First-principles data

Formula  Symmetry  Case  Theory  Remark  Result
V4SbSe8  F-43m  (001) surface, 15.3 Å film  r2SCAN meta-GGA  -  surface energy per unit area 0.15 J/m^2
W3NbTe8  -  2D sheet  DFT (PBEsol)  -  density of states within about 0.4 eV of the Fermi energy 0.342 states/eV per atom
monoclinic CdCs2SbH  P2_1/m  -  DFT (PBEsol)  -  VRH shear modulus G 6.89 GPa; Hill Young's modulus E_H 17.71 GPa; VRH Poisson's ratio 0.285; longitudinal sound velocity v_l (polycrystalline) 2.250 km/s; v_t (polycrystal) 1.234 km/s; Debye temperature Θ_D from the average sound velocity 123.2 K
rhombohedral SnPd2Sc2(0001) surface  R-3m  9.8 Å film  DFT-LDA  -  density of states within about 0.2 eV of the Fermi energy 0.793 states/eV per atom
Mg4PtPdGe2  P-6m2  (11-20) surface, 8.8 Å film  r2SCAN meta-GGA  -  average nearest-neighbor distance 2.627 Å; slab thickness between the outermost nuclei 6.986 Å; min. internuclear distance 2.412 Å
monoclinic CuSc4Te  P2_1/m  -  DFT (PBEsol)  -  enthalpy of formation -0.46 eV per atom
tetragonal InZnSc6  P4/mmm  -  DFT (PBEsol)  -  density of states within about 0.4 eV of the Fermi energy 1.366 states/eV per atom
trigonal GaHgTeI  P3m1  2D sheet, 2 layers  rVV10  doubtful  EA 4.32 eV
orthorhombic Ga5PAs3Sb(010) surface  Imm2  4.0 Å film  r2SCAN+D3(BJ)  doubtful: it includes the strain energy of another functional's geometry  surface energy per unit area 0.68 J/m^2
monoclinic Pb2RuCaO6  P2_1/c  -  r2SCAN meta-GGA  -  enthalpy of formation -1.64 eV per atom
LaYBiTe  R3m  neutral Y vacancy, 52-atom cell, from the pure elements  PET-OMat-S (machine-learned potential)  -  E_f 1.69 eV
trigonal In3Ni2  P-3m1  substitutional yttrium on the indium site (6-fold site), 11.1% Y  HSE06 hybrid DFT  -  density of states within about 0.4 eV of the Fermi energy 0.283 states/eV per atom